Bi₂Ti₅O₁₃ (space group P-1, No. 2) by r²SCAN+rVV10 → theoretical density 5.98 g/cm^3, decomposition energy ΔEd (compound minus competing phases) 3 meV atom⁻¹, cohesive energy 6.21 eV atom⁻¹